Computed values

- Zr(NMe2)4 adsorbed on bare In0.5Ga0.5As(110), coverage 0.51 per nm², intact: r²SCAN+rVV10 (remark: this method missed its lab check; the alloy is an ordered stand-in) adsorption energy, negative when adsorption is favourable -2.18 eV
- the reactant complex of the gas-phase protolysis BCl2OH + H2O → BCl(OH)2 + HCl, singlet: ωB97X-D3(BJ) d(B–Cl) for the bond broken by the reaction 1.78 angstrom, Mayer bond order for the boron–chlorine bond that undergoes cleavage in the reaction 1.18, d(H–O) for the bond broken by the reaction 0.97 angstrom, Mayer bond order for the hydrogen–oxygen bond that undergoes cleavage in the reaction 0.98, r_B–O (bond formed during the reaction) 3.40 angstrom, Mayer bond order of the new B–O bond made by the reaction 0.00
- clean Mo(110), band of the symmetric Mo-C stretch of CH3 bonded to three Mo (one mode per cell) at the reacting site after the step AlMe3 → AlMe2* + Me*, 1.1 nm² supercell: rev-vdW-DF2 (remark: not checked against measurements; the product may have lower forms) infrared intensity I⊥ (per cell, field perpendicular to the surface plane) 0.1 km/mol
- bare Ge(100), with buckled dimers (p(2×2)), N atom (bonded to 2 C and Zr, and to Ge of the surface; one of 2 alike) of intact adsorbed Zr(NMe2)4, coverage 0.78 per nm²: r²SCAN on r²SCAN+rVV10 geometries ground-state q_Bader(N) -1.30 e, Bader charge of N with the core hole (hole charge included) -1.23 e, gain in QTAIM electron population of the adsorbate due to the core hole (exaggerates the charge transfer) 0.32
- c-In2O3, oxygen-oxygen pair (O_{i}–O_{i}), C1 geometry, q = -2: RPBE at r²SCAN's lattice smallest bond distance r(O–O) at the defect (single-k-point sampling, 80-site cell) 1.511 angstrom, mean O–In distance (4 In neighbours) at the defect O nearest In, 80-site cell, 1 k-point 2.153 angstrom
- Ni at the coincidence-site interface formed by Cu(111) and wurtzite-type AlN(000-1) with N termination, 1 solute per 0.72 nm², 13:9 surface unit cell match, twist angle 13.9°, AlN strain -2.2% and -2.2%: r²SCAN (remark: not checked against measurements; an idealized interface, with no sites tried inside the AlN; the cell's two interfaces act on each other across the thin layer) segregation energy at the most stable site, relative to a substitutional site in bulk Cu (negative = favorable segregation) -0.06 eV
- TiN(001)/a-ZrO2/TiN(001) stack with 5.2 extra O atoms per nm², Ti atom (bonded to 5 N at 2.06 to 2.15 Å and 1 O at 2.15 Å; bonded to the added O; 2.2 Å into the electrode from the electrode's outer plane) at interstitial O (2.3 Å into the electrode from the electrode's outer plane) in a stack: LAK ΔSCF on r²SCAN geometries (remark: atoms' shifts narrowly missed their lab check; one small model of the interface; includes a wider rearrangement of the stack; atoms move off their sites) Fermi-level-referenced Ti 2p3/2 binding energy (calibrated with one measured line) 455.25 eV, Ti 2p core-electron binding energy (CEBE) minus its mean inside the electrode without the defect 0.28 eV
- VSi2 (space group P6222), unsupported nanowire of diameter 0.97 nm with its axis along [2-1-10], made, 27-atom V9Si18 repeat unit: PBEsol on rescaled r²SCAN geometries (remark: partly reconstructed from the ideal cut) N(EF) 0.690 states/(eV atom)